First-principles data

formula; symmetry; system; method; remark; result
alpha-quartz germania; P3121, no. 152; O vacancy defect next to Al at the Ge position, charge-state-specific ground-state geometry; HSE06; "the supercell may bias an open shell's anisotropy; it may have changed its form; not checked against measurements"; transition level above the valence band top at +2% biaxial strain in the (001) plane (+1/0) 3.233 eV
aluminum nitride; -; Hf at the Al position next to Ga at the Al position, charge-state-specific ground-state geometry; HSE06; "its two charges lie on unlike sites or axes; a charge isn't stable at this strain; not checked against measurements"; transition level above the valence band top at +2% biaxial strain in the (001) plane (0/-1) 4.681 eV